Q: What does hybrid DFT (HSE06) give for LaAu$_2$Hg$_2$ (I4/mmm)?
A: The density of states within about 0.2 eV of the Fermi energy is 0.414 states/eV per atom.

Q: What does DFT-PBEsol give for Mo$_2$Co (I4/mcm) (-1.5% uniaxial strain along [110])?
A: The density of states within about 0.2 eV of the Fermi energy is 1.065 states/eV per atom, the strain energy is 2.674 meV/atom and the tension-positive uniaxial stress is -4.324 GPa.

Task: estimate the hybrid DFT (HSE06) result for BaMg$_2$LaCo (P4/mmm).
Answer: density of states within about 0.2 eV of the Fermi energy 0.450 states/eV per atom

Task: estimate the DFT (LDA) result for Nb$_6$MnMg (Pm-3) (-2.4% uniaxial strain along [111]) (remark: doubtful: the average over energy may be far from the value at the Fermi level itself, and can even change the other way).
Answer: density of states within about 0.2 eV of the Fermi energy 0.770 states/eV per atom

Q: What does DFT (r2SCAN) give for AsTe (Fm-3m) (+1.2% shear strain between [001] and [110])?
A: The density of states within about 0.2 eV of the Fermi energy is 0.480 states/eV per atom and the mean magnitude of the group velocity on the Fermi surface is 15.93 10⁵ m/s.

Q: What does DFT (r2SCAN) give for TiFe$_5$B$_2$ (Immm) (on the lattice of HfFe5B2) (remark: doubtful)?
A: The density of states within about 0.2 eV of the Fermi energy is 0.365 states/eV per atom, the spin polarization ratio near the Fermi energy is 2.34 % and the maximum atom-resolved spin moment is 2.480 μ_B.

Q: What does LAK give for La2Ni4CuSi3 (P-4m2) (-1.5% biaxial strain in the (110) plane)?
A: The density of states within about 0.2 eV of the Fermi energy is 0.616 states/eV per atom.

Q: What does DFT-PBEsol give for Zr3TaC2N2 (R-3m) (+2% biaxial strain in the (0001) plane)?
A: The density of states within about 0.2 eV of the Fermi energy is 0.300 states/eV per atom, the strain energy is 14.73 meV/atom and the half-trace of the in-plane stress tensor (compression negative) is 9.864 GPa.

Q: What does DFT (r2SCAN) give for HfTaSeTe$_3$ (Pm) (-1% biaxial strain in the (001) plane)?
A: The density of states within about 0.2 eV of the Fermi energy is 0.440 states/eV per atom.

Q: What does DFT (r2SCAN) give for Cr2Fe5Pd3 (P2/m) (+2.25% shear strain between [001] and [010]) (remark: doubtful: the cells may be in different spin or electronic states, so their differences needn't come from the stated change)?
A: The density of states within about 0.2 eV of the Fermi energy is 0.798 states/eV per atom, the spin polarization ratio near the Fermi energy is -1.38 %, the maximum atom-resolved spin moment is 3.193 μ_B and the strain energy is 140.9 meV/atom.

Task: estimate the MGGAC result for Ti$_2$Ga (Cmcm).
Answer: density of states within about 0.2 eV of the Fermi energy 0.768 states/eV per atom

Task: estimate the r²SCAN+SOC result for Zr$_3$ReAl$_3$Si$_2$ (P-62m) (+3% uniaxial strain along [0001], other dimensions held).
Answer: density of states within about 0.2 eV of the Fermi energy 0.512 states/eV per atom

Task: estimate the DFT (LDA) result for CuNi5Al2 (I4/mmm).
Answer: density of states within about 0.2 eV of the Fermi energy 0.716 states/eV per atom

Q: What does r²SCAN+SOC give for RhPtAgAl (F-43m) (at 15 GPa)?
A: The density of states within about 0.2 eV of the Fermi energy is 0.542 states/eV per atom and the mean magnitude of the group velocity on the Fermi surface is 4.453 10⁵ m/s.

Q: What does WC give for ordered CuNbSe$_{0.5}$S$_{2.5}$ (Cm)?
A: The density of states within about 0.2 eV of the Fermi energy is 0.075 states/eV per atom.

Q: What does DFT-PBEsol give for LuGeTeO$_6$ (P312) (on the lattice of LaGeTeO6) (remark: doubtful: the average over energy may be far from the value at the Fermi level itself, and can even change the other way)?
A: The density of states within about 0.2 eV of the Fermi energy is 0.509 states/eV per atom.

Q: What does optB88-vdW give for TiV5W2 (I4/mmm)?
A: The density of states within about 0.2 eV of the Fermi energy is 1.575 states/eV per atom.

Q: What does DFT (r2SCAN) give for SrMg$_2$Hg$_6$ (Immm) (+1.2% biaxial strain in the (001) plane)?
A: The density of states within about 0.2 eV of the Fermi energy is 0.327 states/eV per atom, the strain energy is 1.259 meV/atom and the half-trace of the in-plane stress tensor (compression negative) is 0.629 GPa.

Task: estimate the BEEF-vdW result for A15 V3Pd (Pm-3n) (+3.38% shear strain between [001] and [110]).
Answer: density of states within about 0.2 eV of the Fermi energy 1.629 states/eV per atom

Task: estimate the HISS result for NbCo$_2$B$_4$ (Immm).
Answer: density of states within about 0.2 eV of the Fermi energy 0.182 states/eV per atom

Q: What does DFT (LDA) give for Zr$_2$TaTe$_6$ (C2/m)?
A: The density of states within about 0.2 eV of the Fermi energy is 0.480 states/eV per atom.

Task: estimate the hybrid DFT (HSE06) result for Mn5Ge (P-62m).
Answer: density of states within about 0.2 eV of the Fermi energy 0.444 states/eV per atom

Q: What does LAK give for HfRu$_3$C (Pm-3m) (-1.6% biaxial strain in the (110) plane)?
A: The density of states within about 0.2 eV of the Fermi energy is 0.253 states/eV per atom.

Q: What does hybrid DFT (HSE06) give for W$_5$Cu (C2/m)?
A: The density of states within about 0.2 eV of the Fermi energy is 0.374 states/eV per atom.